According to GFN1-xTB (tight binding), niobium tungsten molybdenum selenide (NbWMo2Se8) (Cm) has a density of states within about 0.4 eV of the Fermi level of 0.465 states/eV per atom.
According to r2SCAN-L, Nb3MoWAl (Cm) has a density of states within about 0.4 eV of the Fermi level of 0.847 states/eV per atom.
According to GGA-PBEsol, a neutral O interstitial in PtPd4Ni4 (I4/mmm) (27-atom cell) has a density of states within about 0.4 eV of the Fermi level of 1.463 states/eV per atom, a spin polarisation near the Fermi level of -48.37 %, a net spin moment of the cell of 13.95 μB and a largest spin moment on one atom of 0.812 μB.
At the GGA-PBEsol level, cobalt boride (Co7B3) (P63mc) shows a density of states within about 0.4 eV of the Fermi level of 1.007 states/eV per atom, a spin polarisation near the Fermi level of -54.45 % and a largest spin moment on one atom of 1.181 μB.
According to r²SCAN, a Mn-on-Co substitution (Mn_Co) (site 2 of 2) in iron cobalt nickel selenide (FeCo2NiSe6) (R3) (1 out of 6) has a density of states within about 0.4 eV of the Fermi level of 0.519 states/eV per atom, a spin polarisation near the Fermi level of 6.59 %, a net spin moment of the cell of 12.68 μB and a largest spin moment on one atom of 3.828 μB.
At the WC level, Pb substituting for Pt (site 2 of 2) in Pt2Cu4Al9 (R3) (1 in 4) shows a density of states within about 0.4 eV of the Fermi level of 0.285 states/eV per atom.
At the r2SCAN-L level, intermetallic Zr6RuIn2 (P-62m) shows a density of states within about 0.4 eV of the Fermi level of 1.121 states/eV per atom.
According to r2SCAN+SOC, a Sn-on-Al substitution (Sn_Al) in indium aluminum telluride (InAlTe3) (R3m) (1 out of 7) has a density of states within about 0.4 eV of the Fermi level of 0.241 states/eV per atom.
At the r²SCAN level, Pb substituting for Cr (site 1 of 2) in MnCr2GeTe6 (R3) (1 in 6) shows a density of states within about 0.4 eV of the Fermi level of 0.351 states/eV per atom, a spin polarisation near the Fermi level of 50.47 %, a net spin moment of the cell of 23.91 μB and a largest spin moment on one atom of 3.743 μB.
At the r2SCAN+SOC level, a neutral vacant Sn site (Va_Sn) in intermetallic La3RhPt2Sn3 (P31m) (27-atom host supercell) shows a density of states within about 0.4 eV of the Fermi level of 0.482 states/eV per atom.
At the LDA level, an In-on-Pt substitution (In_Pt) in L10 PtCo (P4/mmm) (In doping level: 25%) shows a density of states within about 0.4 eV of the Fermi level of 1.384 states/eV per atom, a spin polarisation near the Fermi level of -61.58 %, a net spin moment of the cell of 7.037 μB and a largest spin moment on one atom of 1.586 μB.
According to r2SCAN+SOC, a B-on-C substitution (B_C) in Cr2W2CN3 (P-6m2) (1 out of 4) has a density of states within about 0.4 eV of the Fermi level of 0.527 states/eV per atom.
According to HSE, a Rh-on-Co substitution (Rh_Co) in intermetallic LaCo2 (Fd-3m) (Rh doping level: 25%) has a density of states within about 0.4 eV of the Fermi level of 0.409 states/eV per atom, a spin polarisation near the Fermi level of -14.02 %, a net spin moment of the cell of 3.823 μB and a largest spin moment on one atom of 1.808 μB.
According to GGA-PBEsol, a Nb-on-vanadium substitution (Nb_V) in VTi3C2N2 (P4/mmm) (1 out of 4) has a density of states within about 0.4 eV of the Fermi level of 0.402 states/eV per atom.
At the HSE level, a Cu-on-Fe substitution (Cu_Fe) in iron boride (Fe2B) (I4/mcm) (1 out of 16) shows a density of states within about 0.4 eV of the Fermi level of 0.291 states/eV per atom, a spin polarisation near the Fermi level of -15.79 %, a net spin moment of the cell of 39.65 μB and a largest spin moment on one atom of 2.978 μB.
According to HISS, Ti2ZrHfC2N2 (C2/m) has a density of states within about 0.4 eV of the Fermi level of 0.247 states/eV per atom.
At the HSE level, a Cl-on-C substitution (Cl_C) (site 4 of 8) in ordered Hf0.625Ti0.375C (Cm) (1 out of 24) shows a density of states within about 0.4 eV of the Fermi level of 0.128 states/eV per atom.
At the HSE level, a neutral Cu-on-Co antisite defect (Cu_Co) in cobalt copper sulfide (Co3Cu3S8) (R-3m) (28-atom host supercell) shows a density of states within about 0.4 eV of the Fermi level of 0.352 states/eV per atom.
At the HSE level, a neutral vacant Sr site (Va_Sr) in intermetallic SrCa4Ag2 (P21/m) (28-atom host supercell) shows a density of states within about 0.4 eV of the Fermi level of 0.680 states/eV per atom.
At the HISS level, rock-salt InAs shows a density of states within about 0.4 eV of the Fermi level of 0.465 states/eV per atom.
According to HSE, Cr7MnW4Ge2Si2 (Fmm2) has a density of states within about 0.4 eV of the Fermi level of 0.299 states/eV per atom, a spin polarisation near the Fermi level of 13.42 % and a largest spin moment on one atom of 3.488 μB.
At the LDA level, beta-Nb2C (P-31m) shows a density of states within about 0.4 eV of the Fermi level of 0.500 states/eV per atom.
According to LDA, Si substituting for Se (site 2 of 4) in 4Hc-TaSe2 (P63mc) (12.5% Si) has a density of states within about 0.4 eV of the Fermi level of 0.580 states/eV per atom.
According to AM05, Te substituting for P (6-fold site) in Mo2P3 (P-6m2) (1 in 21) has a density of states within about 0.4 eV of the Fermi level of 0.289 states/eV per atom.
According to r²SCAN, a neutral vacant Sr site (Va_Sr) in strontium hafnium zirconium nitride (SrHfZr2N4) (R3m) (32-atom host supercell) has a density of states within about 0.4 eV of the Fermi level of 0.212 states/eV per atom.
According to HSE, thorium ruthenium silicide (ThRuSi3) (I4mm) has a density of states within about 0.4 eV of the Fermi level of 0.282 states/eV per atom.
At the GGA-PBEsol level, intermetallic Cu5Zn4In (P4/mmm) shows a density of states within about 0.4 eV of the Fermi level of 0.220 states/eV per atom.
According to GGA-PBEsol, the neutral N interstitial (N_i) in Ta3TiC2Sn2 (P3m1) (32-atom host supercell) has a density of states within about 0.4 eV of the Fermi level of 0.464 states/eV per atom.
At the LDA level, Sn substituting for V in TiVMo2N4 (P3m1) (1 in 4) (remark: doubtful: the cells may differ in a second way, such as a distortion that only some of them made, so their differences needn't come from the stated change) shows a density of states within about 0.4 eV of the Fermi level of 0.449 states/eV per atom.
According to BEEF-vdW, a neutral vacant Se site (Va_Se) (4-fold site) in silver tin selenide (Ag4Sn3Se8) (R-3m) (30-atom host supercell) has a density of states within about 0.4 eV of the Fermi level of 0.403 states/eV per atom.
At the SG4 level, yttrium zirconium tantalum nitride (Y3Zr3TaN8) (R-3m) shows a density of states within about 0.4 eV of the Fermi level of 0.180 states/eV per atom.
According to GGA-PBEsol, a neutral Ca-on-Zn antisite defect (Ca_Zn) in calcium platinum zinc silicide (Ca2Pt4ZnSi3) (P-4m2) (40-atom host supercell) has a density of states within about 0.4 eV of the Fermi level of 0.506 states/eV per atom.